DFT-HSE06 run on InN in P42/mnm, No. 136 finished: effective mass of electrons = 0.08 m₀ [measured: InN (wurtzite, P63mc): electron mass 0.07 m_e]
EV93 run on Ni4CoPd4 in I4/mmm, No. 139 finished: total magnetic moment per atom = 0.70 μ_B/atom
DFT-HSE06 run on AuAg2RbS2 in C2/m, No. 12, C2/m ordering, 33% unlike pairs finished: crystal density = 5.022 g cm⁻³, average nearest-neighbor distance = 2.567 Å, unit cell dimension a = 10.18 Å, unit cell dimension b = 6.174 Å, c-axis length = 11.84 Å, ∠(a, c) of the conventional cell = 90.84 °
DD-r2SCANH run on BaAg2C2O6 in P-3, on the lattice of PbAg2C2O6 finished: calculated band gap Eg = 5.56 eV
r2SCAN+rVV10 run on GeSn2Zn3O6 in P4mm, No. 99, pressurized to 1 GPa finished: ΔV/V0 = -2.923 %
DFT (LDA) run on Ta5Os in P4/mmm finished: mean density of states in a window of roughly ±0.2 eV centred on EF = 0.705 states/eV per atom
DFT-r2SCAN run on PtCo2Ti3Si3 in Cm, No. 8, +1% uniaxial deformation along [001] finished: longest Pt–neighbour distance in the first coordination sphere = 3.007 Å, average transverse strain = -0.246 %
DFT-PBEsol run on PtSnS4 in Pma2, No. 28 finished: effective mass of electrons = 0.63 m₀
WC run on ordered MgSe0.25S0.25Te0.5 in Aem2, No. 39 finished: hole effective mass (harmonic mean over directions) = 0.711 m₀
DFT-PBEsol run on In2Au5Ni in Pmm2, No. 25 finished: ΔEf = -0.11 eV atom⁻¹
DFT-HSE06 run on CdRb2CsF5 in Immm, No. 71, (100) plane strained biaxially by -1.5% finished: calculated smallest valence-to-conduction band gap at the same k-point = 6.463 eV, ΔE vs. the undeformed cell = 2.557 meV atom⁻¹, mean biaxial stress (tension positive) = -1.127 GPa
LAK run on SnPbSTe in P4/mmm, No. 123 (remark: doubtful: it includes the strain energy of another functional's geometry) finished: ΔEf = -0.36 eV atom⁻¹
LAK run on Fe3Cr in Pm-3n, No. 223 finished: mean density of states in a window of roughly ±0.2 eV centred on EF = 1.099 states/eV per atom, spin polarization near the Fermi level = 56.24 %, largest local magnetic moment (spin contribution) = 2.870 Bohr magnetons
DFT-PBEsol run on In3AuZr2 in R-3m, No. 166 finished: mean density of states in a window of roughly ±0.2 eV centred on EF = 0.588 states/eV per atom
N12 run on Ir2Si3 in P-4c2, No. 116 (remark: doubtful: it includes the strain energy of another functional's geometry) finished: ΔEf = -0.53 eV atom⁻¹
r2SCAN+D3(BJ) run on NbHf2Te6 in P-31m, No. 162, P-31m ordering, 33% unlike pairs finished: volume = 29.2 Å³ per atom